First-principles data

When Hf₂Ge (I4/mcm) (+1.5% axial strain in the [100] direction) is calculated with DFT-PBEsol, the average volume per atom is 18.9 Å³/atom.
We ran optB88-vdW on Mg₂Cd₃S₅ (R3̄m) and found that its average volume per atom is 19.5 Å³/atom.